{"compound": "SrMnCr2O8", "space_group": "P-3", "system": "W substituting for Cr, on 1 of 6 sublattice sites", "method": "r2SCAN meta-GGA", "remark": "not the ground state", "net μ_spin per cell [μ_B]": 15, "highest spin magnetic moment among all atomic sites [μ_B]": 4.104}
{"compound": "tetragonal strontium hafnium oxide", "space_group": "I4/mcm", "system": "Cd substituting for Hf, on 1 of 6 sublattice sites", "method": "r2SCAN meta-GGA", "remark": "doubtful: two programs disagree under PBEsol", "net μ_spin per cell [μ_B]": 2.001, "highest spin magnetic moment among all atomic sites [μ_B]": 0.309}
{"compound": "wolframite-type gallium orthotantalate", "space_group": "P2/c", "system": "Ni substituting for Ga, dopant: Ni, 25%", "method": "r2SCAN+rVV10", "net μ_spin per cell [μ_B]": 3, "highest spin magnetic moment among all atomic sites [μ_B]": 2.020}
{"compound": "B20 ruthenium monosilicide", "system": "Te substituting for Ru, on 1 of 16 sublattice sites", "method": "HSE06 hybrid DFT", "remark": "doubtful", "net μ_spin per cell [μ_B]": 0.250, "highest spin magnetic moment among all atomic sites [μ_B]": 0.110}
{"compound": "Sr3CaHf4O12", "space_group": "Pm", "system": "Lu substituting for Hf (site 2 of 2), 1 in 8", "method": "optB86b-vdW", "remark": "doubtful: the moment doesn't fit the electron count, so bands are partly filled on this k-mesh", "net μ_spin per cell [μ_B]": 0.884, "highest spin magnetic moment among all atomic sites [μ_B]": 0.097}
{"compound": "In2GaP3", "space_group": "Pmm2", "system": "neutral In-on-P antisite (site 1 of 4), 24-site supercell", "method": "WC", "remark": "doubtful: the moment doesn't fit the electron count, so bands are partly filled on this k-mesh", "net μ_spin per cell [μ_B]": 0.724, "highest spin magnetic moment among all atomic sites [μ_B]": 0.180}
{"compound": "PtV2Te6", "system": "As substituting for Te (next to 1 Pt and 2 V) in a sheet, on 1 of 18 sublattice sites", "method": "r2SCAN meta-GGA", "remark": "doubtful", "net μ_spin per cell [μ_B]": 8.688}
{"compound": "titanium orthosilicate", "space_group": "F-43m", "system": "vanadium substituting for Si, on 1 of 4 sublattice sites", "method": "r2SCAN meta-GGA", "net μ_spin per cell [μ_B]": 0.999, "highest spin magnetic moment among all atomic sites [μ_B]": 0.828}
{"compound": "Mg2HgZnTe4", "space_group": "P-4m2", "system": "Li substituting for Hg, on 1 of 4 sublattice sites", "method": "r2SCAN meta-GGA", "remark": "doubtful", "net μ_spin per cell [μ_B]": 0.232, "highest spin magnetic moment among all atomic sites [μ_B]": 0.034}
{"compound": "monoclinic gadolinium orthosilicate", "system": "Sm substituting for Gd (9-fold site), on 1 of 8 sublattice sites", "method": "r2SCAN meta-GGA", "net μ_spin per cell [μ_B]": 54, "highest spin magnetic moment among all atomic sites [μ_B]": 6.873}
{"compound": "ferroelectric KDP (monopotassium phosphate)", "system": "Si substituting for P, on 1 of 4 sublattice sites", "method": "r2SCAN meta-GGA", "net μ_spin per cell [μ_B]": 1, "highest spin magnetic moment among all atomic sites [μ_B]": 0.380}
{"compound": "ordered Mg0.375Zn0.625S", "space_group": "P3m1", "system": "As substituting for S (site 5 of 8), on 1 of 24 sublattice sites", "method": "mBEEF", "net μ_spin per cell [μ_B]": 1, "highest spin magnetic moment among all atomic sites [μ_B]": 0.344}
{"compound": "AgNCO", "space_group": "P21/m", "system": "Se substituting for N, on 1 of 12 sublattice sites", "method": "r2SCAN+rVV10", "net μ_spin per cell [μ_B]": 1, "highest spin magnetic moment among all atomic sites [μ_B]": 0.193}
{"compound": "CaP2O4H4", "space_group": "C2/c", "system": "N substituting for O (2-fold site), 1 in 16", "method": "r2SCAN+D3(BJ)", "net μ_spin per cell [μ_B]": 1, "highest spin magnetic moment among all atomic sites [μ_B]": 0.554}
{"compound": "ZnN6", "space_group": "C2", "system": "Si substituting for N (site 6 of 8), on 1 of 48 sublattice sites", "method": "BLYP", "net μ_spin per cell [μ_B]": 1, "highest spin magnetic moment among all atomic sites [μ_B]": 0.418}
{"compound": "In2GaAl3Sb6", "space_group": "P-4m2", "system": "neutral interstitial Al, 24-site supercell", "method": "HSE06 hybrid DFT", "remark": "doubtful", "net μ_spin per cell [μ_B]": 0.250, "highest spin magnetic moment among all atomic sites [μ_B]": 0.024}